Within G₀W₀@r²SCAN (with r²SCAN's spin-orbit coupling added), RaAsS3 (C2/m) is found to have a calculated least direct gap by G0W0 with spin-orbit coupling of 3.18 eV and a calculated excess of the least direct gap over the band gap by G0W0 with spin-orbit coupling of 0.00 eV.
Within G₀W₀@r²SCAN (with r²SCAN's spin-orbit coupling added), Ca(OH)I (P6$_3$mc, no. 186) is found to have a calculated least direct gap by G0W0 with spin-orbit coupling of 5.24 eV and a calculated excess of the least direct gap over the band gap by G0W0 with spin-orbit coupling of 0.00 eV.
Tl$_2$(BH$_4$)Br (R3m, no. 160) was studied in G₀W₀@r²SCAN (with r²SCAN's spin-orbit coupling added), where its calculated least direct gap by G0W0 with spin-orbit coupling equals 4.38 eV and its calculated excess of the least direct gap over the band gap by G0W0 with spin-orbit coupling equals 0.02 eV.
Within G₀W₀@r²SCAN (with r²SCAN's spin-orbit coupling added), GaSi$_3$P (Pmn2$_1$, no. 31) is found to have a calculated least direct gap by G0W0 with spin-orbit coupling of 1.64 eV and a calculated excess of the least direct gap over the band gap by G0W0 with spin-orbit coupling of 0.08 eV.